DFT results

According to rev-vdW-DF2, an ordered monolayer of the phosphonic acid C12H27O3P (R-PO(OH)2 → RPO3H* + ½ H2, R = dodecyl) on bare Nb(110) surface (5.21 molecules per nm², 2 per cell) (remark: this kind of calculation missed its lab check; such changes were mostly too negative) has a change in work function on coating of -2.38 eV. At the r2SCAN+rVV10 on rev-vdW-DF2 geometries level, an ordered monolayer of the carboxylic acid C12H24O3 (R-COOH → RCOO* + ½ H2, R = 11-hydroxyundecyl) on bare W(110) surface (4.72 molecules per nm², 1 per cell) (remark: this kind of calculation missed its lab check; such changes were mostly too negative; a carboxylate has bent over, and binds through its carbon too) shows a change in work function on coating of -0.74 eV. At the rev-vdW-DF2 level, an ordered monolayer of the amine C4H11N (R-NH2 → RNH2*, R = butyl) on pristine (110) surface of rutile TiO2 (5.23 molecules per nm², 2 per cell) (remark: this kind of calculation missed its lab check; sensitive to the slab's thickness; such changes were mostly too negative; not every molecule is bonded to the surface) shows a change in work function on coating (the step in the vacuum level, with no band bending) of -1.81 eV. At the optB88-vdW on rev-vdW-DF2 geometries level, an ordered monolayer of the phosphonic acid C6H7O3P (R-PO(OH)2 → RPO3H* + H*, R = phenyl, H* on a surface anion) on pristine (110) surface of rutile SnO2 (4.66 molecules per nm², 2 per cell) (remark: this kind of calculation missed its lab check; sensitive to the slab's thickness; such changes were mostly too negative; not every molecule is bonded to the surface; protons moved, so the layer isn't quite the equation's product) shows a change in work function on coating (the step in the vacuum level, with no band bending) of -2.41 eV.